Compound  Symmetry  System  Method  Remark  Specific surface energy [J m⁻²]
HfSiO4 (hafnium silicate)  I41/amd  (110) slab, 7.0 Å film  DFT (PBE)  doubtful: it includes the strain energy of another functional's geometry  1.21
Al2 C1 Hf6 N1  C2/m  (110) slab, 6.3 Å film  DFT (PBEsol)  -  2.49
ScVGe4  F222  (110) surface, 6.5 Å film  SevenNet-0 (machine-learned potential)  -  0.80
C4 Co1 Sc3  Immm  (010) slab, 10.7 Å film  DFT (PBEsol)  -  2.65
BaAl4  I4/mmm  (100) surface, 9.0 Å film  DFT (PBE)  doubtful: it includes the strain energy of another functional's geometry  0.78
WMoB4  R3m  (11-20) surface, 9.0 Å film  PET-MAD-S 1.6 (machine-learned potential)  -  2.97
SrCaOsH6  F-43m  (110) surface, 7.8 Å film  DFT (PBEsol)  -  0.79
Pb2SnSe3  Immm  (100) surface, 6.4 Å film  PET-MAD-S 1.6 (machine-learned potential)  -  0.57
rock-salt scandium nitride  -  (110) slab, 6.4 Å film  RPBE  doubtful: it includes the strain energy of another functional's geometry  2.27
CoPtAl2  P4/mmm  (110) surface, 4.2 Å film  r2SCAN meta-GGA  doubtful: it includes the strain energy of another functional's geometry  1.72
Ni1 Pd1 Zn2  Pmmm  (110) slab, 8.6 Å film  DFT (PBE)  -  1.25
Ag1 Ba2 Sb1  Fm-3m  (110) slab, 11.6 Å film  DFT (PBEsol)  -  0.49